| formula | system | functional | remark | final-state energy relative to the isolated neutral dangling bond, gas-phase H₂ and a hole at the Ge VBM [eV] |
|---|---|---|---|---|
| near-interface Ge dangling bond backed by three Ge, Al₂O₃ on Ge(001) | 0.6 Å into the Ge from interface 2, the lower (001) face of Ge against Al2O3, total charge +1, reaction: Ge-H + H on an anion → bare Ge + H2 | HSE | one path at one site in one model; the end was held apart, and is no minimum; not checked against measurements | 0.39 |